Simulation summary

Formula & Space group & Case & Theory & Energy relative to the R3m ordering with 0% unlike pairs [meV/atom] \\
\hline
Zn2Hg2CdSe5 & R3m & R3m order with 25% unlike pairs & Stillinger-Weber (force field) & -0.174 \\